Calculated properties

With r2SCAN+rVV10, we obtain for the (001) surface of Ca3Zr2O7 [Cmcm] a VBM depth below vacuum of 6.4 eV. Calculations on Nb3S5 [P1] with r2SCAN+rVV10 yield a heat of formation of -1.3 eV/atom. With r²SCAN, we obtain for Au9Si2O8(NO3) [P1] a heat of formation of -0.6 eV/atom. With the study of adsorption in HSE06 (starting from r2SCAN's structures), we obtain for a (010)-oriented ZnSnAsP surface [Cc] (slab: large) a HSE06 adsorption energy of CO of -0.54 eV. With r²SCAN, we obtain for PrCu2Si2 [I4/mmm] a modulus of rigidity (G) of 79 GPa and an E of 194 GPa. With HSE, we obtain for HgCdAsI [Pmma] a calculated minimum vertical gap between the valence and conduction bands of 2.05 eV and a calculated fundamental gap including spin–orbit effects of 1.89 eV. With r²SCAN, we obtain for a (310)-oriented Nb4W5 surface [I4/mmm] a work function φ of 3.9 eV. With r²SCAN, we obtain for Lu4Al2O9 [P21/c] a K0 of 151 GPa. Calculations on K2InBi [Pbcm] with r2SCAN+rVV10 yield a heat of formation of -0.4 eV/atom. With optB86b-vdW, we obtain for Ta2Te [P4/nmm] a heat of formation of -0.2 eV/atom. With r²SCAN, we obtain for Ca3CoScO6 [R-3c] a modulus of rigidity (G) of 86 GPa and an E of 215 GPa. Calculations on Zn16Ge15SiO48 [R3] with r2SCANh yield a heat of formation of -1.8 eV/atom. Calculations on Ba2AuScO4 [P4/mmm] with HSE yield a bulk modulus K at the HSE06 level of 95 GPa, a HSE06 shear modulus G of 37 GPa and a Young's modulus E from the HSE06 hybrid functional of 98 GPa. Calculations on the (130) surface of Hf3GeN [Cmcm] with r²SCAN (remark: on (130), next to Hf) yield a r2SCAN activation energy for dissociation of adsorbed H2 of 0.10 eV, a final-state energy for H2 dissociation onto adjacent sites (r2SCAN) of -1.10 eV and a H2 dissociation TS energy (r2SCAN) of -0.25 eV. With r2SCAN+rVV10, we obtain for AgInSiSe4 [I-4] a modulus of rigidity (G) of 13 GPa and an E of 36 GPa. Calculations on the (112) surface of HfCd7Sb16 [I222] with r2SCAN+rVV10 yield a surface energy per unit area of 0.5 J m⁻². With r2SCAN+U, we obtain for AlCrW2O8 [P2/c] a heat of formation of -2.4 eV/atom. With r²SCAN, we obtain for Sc4SbTe3 [P63/mmc] a ρ of 5.50 g/cc, an E_hull (compound itself excluded from the hull) of -6 meV atom⁻¹, an E_coh per atom of 4.50 eV/atom and a total DOS at the Fermi energy of 0.53 per eV per atom. Calculations on a (01-12)-oriented NiCuAl surface [P3m1] (treated as non-magnetic) with r²SCAN yield a surface energy per unit area of 1.8 J m⁻². Calculations on ZnTiNb2O8 [P2] with r2SCAN+rVV10 yield a ρ of 5.40 g/cc, an E_hull (compound itself excluded from the hull) of 20 meV atom⁻¹ and an E_coh per atom of 6.40 eV/atom. Calculations on Y2Co2Cu [Immm] with r²SCAN yield a net magnetization of 0.0 Bohr magnetons per atom. With DD-r2SCANH, we obtain for TmCuW2O8 [P2/c] (remark: 4f levels left out) a DD-r²SCANH direct–fundamental gap difference Eg,dir − Eg of 0.18 eV. With DFT-LDA, we obtain for YIrSi [Pnma] a modulus of rigidity (G) of 79 GPa and an E of 204 GPa. With G0W0@r2SCAN (with r2SCAN's spin-orbit coupling added), we obtain for Ba3Sb2O [Pbam] a calculated minimum direct band gap (G0W0+SOC) of 1.32 eV and a calculated minimum direct gap minus fundamental gap from G0W0 with spin-orbit coupling of 0.13 eV.